DFT results

Task: estimate the r²SCAN+rVV10 result for hcp dysprosium (P63/mmc, hexagonal) (remark: 4f moments left out).
Answer: local spin moment on Dy 0.34 μ_B
In experiments on Dy (P63/mmc), the ordered moment is 10 μB (hcp, for Dy, approximate).